Relaxed structures from a DFT study of the ligand transfer F* + GaCl3 → Cl* + GaFCl2, which hands Cl to a top Hf atom (originally bonded to 5 F and 1 O) on amorphous HfO2 with 6.7 F per nm²

They can include metastable forms and reference structures, such as a clean host or a free molecule. Learned potentials proposed many of the starting structures, and made any amorphous part.

A slab (Cl3F8GaH6Hf28O55), relaxed in r2SCAN+rVV10 with the first 49 atoms held:
101
Lattice="11.0452 0 0 -0.3012 10.8186 0 0 0 30" pbc="T T F"
H 3.936 6.808 6
O 4.147 7.473 6.655
H 0.503 1.544 7.021
H 2.618 3.776 7.005
O 1.034 0.885 7.479
O 1.971 3.436 7.627
H 6.892 8.544 7.691
O 1.544 9.102 7.87
O 9.528 8.735 8.066
Hf 3.057 7.979 8.209
H 4.377 10.627 8.22
O 2.018 6.307 8.3
O 4.565 9.685 8.312
O 6.901 8.257 8.61
Hf -0.088 9.996 8.559
O 10.165 4.413 8.75
Hf 2.333 1.742 8.914
O 4.261 1.958 8.916
Hf 1.026 4.792 8.981
H 6.879 6.044 8.958
O 9.872 0.572 9.287
O 6.962 5.309 9.578
O 7.571 2.533 9.751
Hf 8.725 8.243 9.782
O 1.72 0.124 9.932
Hf 5.617 9.168 10.042
O 1.548 3.061 10.13
Hf 8.717 4.309 10.109
O 3.958 7.954 10.117
Hf 5.618 2.347 10.356
O 9.403 6.454 10.389
O 10.53 9.066 10.431
O 5.564 0.263 10.567
Hf 8.797 1.012 10.78
O 7.66 9.826 10.836
O 0.983 5.385 10.872
O 5.046 4.194 10.951
O 6.887 7.56 10.973
O 9.74 2.813 11.216
Hf 6.206 5.764 11.69
O 1.466 8.172 11.661
Hf 0.733 10.249 11.7
Hf -0.152 6.857 11.828
Hf 0.517 3.438 11.92
O 7.726 4.499 11.956
O 4.279 2.079 12.061
O 6.846 1.814 12.203
Hf 3.387 7.977 12.179
O 5.192 9.052 12.168
O 9.986 0.19 12.249
O 1.017 1.504 12.36
O 4.18 6.152 12.352
O 10.28 5.028 12.602
O 2.82 10.201 12.62
Hf 5.128 0.312 12.687
Hf 7.373 8.715 12.739
Hf 4.023 3.982 12.775
O 9.4 8.125 12.78
O 2.042 4.15 13.195
O 6.882 6.837 13.372
Hf 7.407 3.185 13.592
O 5.776 4.382 13.602
O 6.634 10.448 13.551
O 0.435 9.888 13.706
O 0.373 6.841 13.91
Hf 10.784 1.072 13.996
O 2.932 8.077 14.22
O 8.847 1.791 14.275
O -0.016 3.145 14.251
O 3.801 2.863 14.537
Hf 10.259 5.124 14.588
O 4.386 0.255 14.719
Hf 10.119 8.594 14.741
Hf 2.217 10.082 14.731
O 8.271 4.741 14.778
O 7.884 8.689 14.887
O 1.583 1.161 15.074
O 6.494 1.945 15.098
Hf 1.915 3.359 15.144
Hf 7.906 0.198 15.171
Hf 7.465 6.624 15.25
O 9.591 10.516 15.32
Hf 1.851 6.852 15.403
O 3.275 5.254 15.518
O 9.464 6.817 15.596
F 5.41 7.12 15.563
O 0.8 5.032 15.84
O 0.864 8.582 15.836
Hf 4.724 1.861 15.922
F 5.238 3.774 16.736
F 2.989 9.891 16.705
F 2.867 2.679 16.854
Hf 4.582 5.727 16.909
F 6.815 10.815 16.914
F 6.744 5.786 17.003
F 3.028 7.198 17.096
Cl 4.775 0.969 18.426
Cl 5.458 8.293 18.363
Ga 3.765 9.646 18.383
F 4.046 5.288 18.668
Cl 2.232 9.304 19.781

A slab (Cl3F8GaH6Hf28O55), relaxed in r2SCAN+rVV10 with the first 49 atoms held:
101
Lattice="11.0452 0 0 -0.3012 10.8186 0 0 0 30" pbc="T T F"
H 3.936 6.808 6
O 4.147 7.473 6.655
H 0.503 1.544 7.021
H 2.618 3.776 7.005
O 1.034 0.885 7.479
O 1.971 3.436 7.627
H 6.892 8.544 7.691
O 1.544 9.102 7.87
O 9.528 8.735 8.066
Hf 3.057 7.979 8.209
H 4.377 10.627 8.22
O 2.018 6.307 8.3
O 4.565 9.685 8.312
O 6.901 8.257 8.61
Hf -0.088 9.996 8.559
O 10.165 4.413 8.75
Hf 2.333 1.742 8.914
O 4.261 1.958 8.916
Hf 1.026 4.792 8.981
H 6.879 6.044 8.958
O 9.872 0.572 9.287
O 6.962 5.309 9.578
O 7.571 2.533 9.751
Hf 8.725 8.243 9.782
O 1.72 0.124 9.932
Hf 5.617 9.168 10.042
O 1.548 3.061 10.13
Hf 8.717 4.309 10.109
O 3.958 7.954 10.117
Hf 5.618 2.347 10.356
O 9.403 6.454 10.389
O 10.53 9.066 10.431
O 5.564 0.263 10.567
Hf 8.797 1.012 10.78
O 7.66 9.826 10.836
O 0.983 5.385 10.872
O 5.046 4.194 10.951
O 6.887 7.56 10.973
O 9.74 2.813 11.216
Hf 6.206 5.764 11.69
O 1.466 8.172 11.661
Hf 0.733 10.249 11.7
Hf -0.152 6.857 11.828
Hf 0.517 3.438 11.92
O 7.726 4.499 11.956
O 4.279 2.079 12.061
O 6.846 1.814 12.203
Hf 3.387 7.977 12.179
O 5.192 9.052 12.168
O 9.957 0.181 12.257
O 0.983 1.498 12.348
O 4.191 6.139 12.373
Hf 5.163 0.311 12.647
O 10.294 5.046 12.603
O 2.782 10.204 12.578
Hf 7.396 8.701 12.737
Hf 4.056 3.941 12.85
O 9.408 8.122 12.814
O 2.069 4.075 13.179
O 6.864 6.831 13.39
O 6.726 10.463 13.489
Hf 7.421 3.174 13.601
O 5.789 4.361 13.688
O 0.423 9.907 13.726
O 0.399 6.864 13.92
Hf 10.747 1.066 13.992
O -0.051 3.158 14.218
O 2.972 8.103 14.226
O 8.819 1.766 14.315
O 4.495 0.092 14.558
Hf 10.294 5.146 14.587
O 3.775 2.688 14.682
O 8.313 4.74 14.749
Hf 2.238 10.116 14.743
Hf 10.144 8.617 14.77
O 7.867 8.682 14.913
O 1.518 1.208 15.036
O 6.476 1.892 15.026
Hf 1.884 3.307 15.106
Hf 7.836 0.184 15.166
Hf 7.495 6.605 15.245
O 3.309 5.199 15.327
Hf 1.905 6.857 15.395
O 9.544 10.511 15.352
O 9.483 6.831 15.615
O 0.838 5.043 15.82
F 5.497 7.163 15.766
O 0.954 8.617 15.848
Hf 4.774 1.535 15.965
F 3.287 0.019 16.575
F 6.476 0.042 16.675
F 5.127 3.557 16.709
Hf 4.63 5.531 16.745
F 6.765 5.541 16.879
F 3.171 7.078 17.028
F 2.441 2.954 17.116
Cl 0.921 0.57 18.575
F 4.238 5.3 18.576
Cl 4.543 1.469 18.689
Ga 2.398 2.071 18.837
Cl 2.059 3.56 20.289

A slab (Cl3F8GaH6Hf28O55), relaxed in r2SCAN+rVV10 with the first 49 atoms held:
101
Lattice="11.0452 0 0 -0.3012 10.8186 0 0 0 30" pbc="T T F"
H 3.936 6.808 6
O 4.147 7.473 6.655
H 0.503 1.544 7.021
H 2.618 3.776 7.005
O 1.034 0.885 7.479
O 1.971 3.436 7.627
H 6.892 8.544 7.691
O 1.544 9.102 7.87
O 9.528 8.735 8.066
Hf 3.057 7.979 8.209
H 4.377 10.627 8.22
O 2.018 6.307 8.3
O 4.565 9.685 8.312
O 6.901 8.257 8.61
Hf -0.088 9.996 8.559
O 10.165 4.413 8.75
Hf 2.333 1.742 8.914
O 4.261 1.958 8.916
Hf 1.026 4.792 8.981
H 6.879 6.044 8.958
O 9.872 0.572 9.287
O 6.962 5.309 9.578
O 7.571 2.533 9.751
Hf 8.725 8.243 9.782
O 1.72 0.124 9.932
Hf 5.617 9.168 10.042
O 1.548 3.061 10.13
Hf 8.717 4.309 10.109
O 3.958 7.954 10.117
Hf 5.618 2.347 10.356
O 9.403 6.454 10.389
O 10.53 9.066 10.431
O 5.564 0.263 10.567
Hf 8.797 1.012 10.78
O 7.66 9.826 10.836
O 0.983 5.385 10.872
O 5.046 4.194 10.951
O 6.887 7.56 10.973
O 9.74 2.813 11.216
Hf 6.206 5.764 11.69
O 1.466 8.172 11.661
Hf 0.733 10.249 11.7
Hf -0.152 6.857 11.828
Hf 0.517 3.438 11.92
O 7.726 4.499 11.956
O 4.279 2.079 12.061
O 6.846 1.814 12.203
Hf 3.387 7.977 12.179
O 5.192 9.052 12.168
O 9.948 0.178 12.251
O 0.988 1.484 12.332
O 4.183 6.153 12.363
Hf 5.181 0.332 12.641
O 10.304 5.064 12.609
O 2.783 10.194 12.572
Hf 7.381 8.703 12.743
Hf 4.04 3.958 12.804
O 9.405 8.123 12.813
O 2.063 4.097 13.183
O 6.888 6.826 13.372
O 6.704 10.461 13.53
Hf 7.388 3.192 13.606
O 5.774 4.416 13.647
O 0.409 9.871 13.731
Hf 10.722 1.058 13.971
O 0.412 6.878 14.018
O -0.052 3.124 14.164
O 8.79 1.791 14.319
O 2.872 8.096 14.266
O 4.456 0.168 14.531
O 3.813 2.759 14.543
Hf 10.307 5.123 14.589
Hf 2.269 10.116 14.701
O 8.317 4.711 14.758
Hf 10.053 8.625 14.763
O 7.867 8.652 14.897
O 1.514 1.174 15.014
O 6.417 1.947 14.995
Hf 1.909 3.239 15.1
Hf 7.773 0.268 15.193
Hf 7.508 6.573 15.235
O 9.486 10.541 15.304
O 3.297 5.214 15.476
Hf 1.898 6.765 15.542
O 9.487 6.8 15.587
F 5.523 7.101 15.689
O 0.85 4.905 15.789
Hf 4.643 1.629 15.932
O 0.955 8.805 15.968
F 3.361 0.015 16.602
F 6.381 0.202 16.714
F 2.881 2.601 16.848
F 5.207 3.567 16.777
Hf 4.673 5.561 16.822
F 6.799 5.585 16.936
F 3.403 7.258 16.938
F 0.96 6.832 17.48
Ga 0.624 8.652 17.805
Cl 9.521 8.858 17.991
Cl 4.114 5.338 19.076
Cl 1.849 9.446 19.308
